- Ir(111) (clean surface), surface Ir atom (bonded to 9 Ir, and to N of the adsorbate; 0.3 Å above the adsorbate-free surface's top heavy atom; one of 3 alike) beside intact adsorbed ZrCp(NMe2)3, at a coverage of 0.98/nm²: RPBE ΔSCF on r2SCAN+rVV10 geometries (remark: its lab check passed, but had no case like this; at best metastable, as a reacted form is lower) binding energy Eb of the iridium 4f7/2 level with respect to the Fermi energy after calibration to one experimental line 60.61 eV, XPS chemical shift of Ir 4f7/2 from the substrate component -0.20 eV